Calculated properties

a-InGaZnO4 model prepared by cooling at 270 K/ps, O atom (bonded to 2 In, 1 Ga and 1 Zn; to 1 In, 1 Ga and 1 Zn without the defect; 2.97 Å from the defect) at interstitial H (charge -1; as a hydroxyl; nearest metals Ga at 2.4 Å, In at 2.5 Å, Zn at 2.6 Å, In at 2.7 Å and Zn at 2.7 Å); r²SCAN (remark: such values missed their lab check; a learned potential made the glass; it may ionize in a larger cell; metals trap two of the electrons, and in HSE06 such forms are almost never as stable as charge +1; includes a lasting rearrangement of the glass; the sign means little, as η is near 1); quadrupole coupling C_Q of ¹⁷O 4.32 MHz; field-gradient asymmetry η 0.96